{"compound": "Cd8Ga8BiP7S8", "space_group": "#1", "method": "r²SCANh", "net spin moment [μB per atom]": 0.00}
{"compound": "K8Ag8Bi7GaCl40", "space_group": "#2", "method": "HSEsol", "net spin moment [μB per atom]": 0.00}